DFT results

We ran GGA-PBEsol on C14 MgCo2 in P63/mmc and found that its ρ (I ∥ a) at 300 K is 14 μΩ·cm and its c-axis resistivity at 300 K is 20 μΩ·cm.